r2SCAN meta-GGA run on AgIn5Y3 (P31m), neutral yttrium monovacancy, 27-atom cell, from the pure elements finished: defect formation energy = 2.4 eV
r2SCAN-L run on HfNbS8Sn2 (P3m1), tellurium replacing sulfur (site 7 of 8), 1 in 24 (remark: doubtful: it includes the strain energy of another functional's geometry) finished: substitution energy = 1.0 eV
HSE06 hybrid DFT run on Al3Cu3Ni2 (P-62m), (10-10) surface plane, 5.6 Å film (remark: doubtful: it includes the strain energy of another functional's geometry) finished: surface energy = 2.0 J/m2
HSE06 hybrid DFT run on CuRu2Ti3 (P4/mmm), (101) surface plane, 8.7 Å film finished: calculated band gap = 0.0 eV
HSE06 hybrid DFT run on MoNbS2Se2, arsenic replacing sulfur (next to 1 Mo and 2 Nb) in a sheet, 1 in 12 finished: density of states within about 0.4 eV of the Fermi level = 0.307 states/eV per atom
MACE-MPA-0 (machine-learned potential) run on CaZn11 (I41/amd), Ga substituting for Zn (site 3 of 3), 1 in 22 finished: substitution energy = 0.0 eV
HSEsol run on ScPbIO6 (P312), (11-20) surface, 8.1 Å film finished: electron affinity = 4.8 eV
PET-OMat-S (machine-learned potential) run on MnRh3Sc2 (Cmmm), (010) surface plane, 13.1 Å film finished: surface energy = 1.6 J/m2
HSE06 hybrid DFT run on V, (0001) film, about 11 Å thick finished: work function = 4.0 eV
DFT-LDA run on AlCo2Ta (Fm-3m), (110) surface plane, 6.2 Å film finished: density of states within about 0.2 eV of the Fermi level = 0.836 states/eV per atom, largest spin moment on one atom = 0.002 μB
DFT (PBEsol) run on D019 Fe3Ga finished: density of states within about 0.2 eV of the Fermi level = 0.790 states/eV per atom, spin polarisation near the Fermi level = 14.08 %, largest spin moment on one atom = 2.163 μB; vs expt.: Fe3Ga (Fm-3m): ordered moment 2.18 μB (for Fe, 298 K, site D)
MS-B86bl run on ScNbO4 (C2/m), (110) surface, 3.7 Å film finished: electron affinity = 2.6 eV
DFT-LDA run on AlO4Os (P21/c) finished: density of states within about 0.4 eV of the Fermi level = 0.565 states/eV per atom, spin polarisation near the Fermi level = -10.40 %, largest spin moment on one atom = 0.317 μB
DFT (PBEsol) run on ScAgGa, (100) film, about 9 Å thick ({11-20} on the underlying hexagonal axes) finished: density of states within about 0.2 eV of the Fermi level = 0.733 states/eV per atom
HSEsol+SOC run on Ta3TiC2Sn2 (P3m1), (11-20) surface, 6.4 Å film finished: calculated band gap = 0.0 eV
r2SCAN meta-GGA run on MoRuVW (F-43m), (110) surface plane, 10.8 Å film finished: surface energy = 2.9 J/m2
HSE03 run on Y5N (R-3m), O substituting for N, 1 in 4 finished: density of states within about 0.4 eV of the Fermi level = 0.971 states/eV per atom
HSE06 hybrid DFT run on GaAl2N2As (P1) finished: density of states within about 0.4 eV of the Fermi level = 0.032 states/eV per atom
HSE06 hybrid DFT run on Pb2U (Cmmm) (remark: doubtful: it includes the strain energy of another functional's geometry) finished: energy of formation = -0.3 eV/atom
r2SCAN meta-GGA run on CuInS2 (copper indium sulfide) (R3m), nitrogen replacing sulfur (next to 1 Cu and 3 In), 1 in 14 finished: substitution energy = 1.3 eV
r2SCAN meta-GGA run on HNbS2, tellurium replacing sulfur in a sheet, 1 in 18 finished: substitution energy = 0.9 eV
HSE06 hybrid DFT run on Al3As2GaP2 (Amm2) finished: transverse speed of sound in a polycrystal = 3.741 km/s, elastic Debye temperature = 443.6 K
DFT-LDA run on AlAuCu3Ga3Zr4 (R3m) finished: density of states within about 0.4 eV of the Fermi level = 0.221 states/eV per atom
r2SCAN meta-GGA run on CInNiRh2 (P4/mmm) finished: density of states within about 0.4 eV of the Fermi level = 0.559 states/eV per atom
DFT (PBEsol) run on Cd4S5Te3Zn4 (P3m1), neutral zinc monovacancy (next to 4 Te), 48-atom cell (remark: doubtful: the moment doesn't fit the electron count, so bands are partly filled on this k-mesh) finished: net spin moment of the cell = 0.532 μB, largest spin moment on one atom = 0.045 μB
r2SCAN meta-GGA run on Hg4S2SeTe (I-42m), bismuth replacing tellurium, 1 in 4 (remark: doubtful) finished: net spin moment of the cell = 0.264 μB, largest spin moment on one atom = 0.070 μB
DFT (PBEsol) run on Co2NiPt2 (Amm2) (remark: doubtful: it relaxed to a cell whose proportions differ from the given one's by over 8%) finished: net moment = 1.0 μB/atom
r2SCAN meta-GGA run on double perovskite La2O6PtZn, sulfur replacing oxygen (site 3 of 3), 1 in 24 finished: calculated widest gap near the Fermi level = 1.841 eV, calculated gap between filled and empty levels = 1.841 eV
r2SCAN meta-GGA run on CGe6Si6Sn (Cm) finished: lattice constant a = 16.72 Å, lattice constant b = 3.850 Å, lattice constant c = 9.474 Å
SCAN+rVV10 run on Ba3W2O9 (R-3c), Al substituting for W, 1 in 4 finished: net spin moment of the cell = 3 μB, largest spin moment on one atom = 0.626 μB
vdW-DF-cx run on Br4CsH2Rb (I422) finished: bulk modulus = 13 GPa
DFT (PBEsol) run on BaCa4Pd5 (P4/mmm), Au substituting for Pd (13-fold site), 1 in 20 finished: substitution energy = -0.5 eV